Simulation summary

Formula, Space group, Theory, Result
Lu6Os3Y, P6_3mc, r2SCAN, mass per unit volume 11.95 g/cc; energy above the convex hull of competing phases 69 meV atom⁻¹; crystal binding energy relative to isolated atoms 5.70 eV atom⁻¹; DOS at the Fermi level 0.80 per eV per atom
CaPSY, P4/mmm, HSE06, atomic volume 23 Å³/atom
AlSiTh, P-6m2, PBEsol, magnetization M 0.0 μ_B/atom
GaB2F7, P1, r2SCAN+rVV10, mass per unit volume 2.83 g/cc; energy above the convex hull of competing phases 24 meV atom⁻¹; crystal binding energy relative to isolated atoms 4.97 eV atom⁻¹